Calculated properties

Mo1 Pd3 V1 (C2/m, no. 12) by r²SCAN → calculated band gap 0.00 eV
BaIr2GaP (I4mm) by HSE06 → calculated band gap 0.00 eV